## Cd₂AsI in R3m
DFT (PBEsol) results
remark: doubtful
arithmetic mean of the Voigt and Reuss shear moduli: 6.19 GPa
E_VRH: 17.23 GPa
stiffness matrix element C11: 55.97 GPa
stiffness matrix element C12: 42.15 GPa
stiffness matrix element C13: 10.15 GPa
stiffness matrix element C33: 29.93 GPa

## Cs₂Pb₂BrCl₅ in I4/mmm
PET-OMAD-S+D3(BJ) (machine-learned potential) results
arithmetic mean of the Voigt and Reuss shear moduli: 9.82 GPa
E_VRH: 26.18 GPa
highest Γ-point phonon frequency of the simulation cell: 272.7 cm-1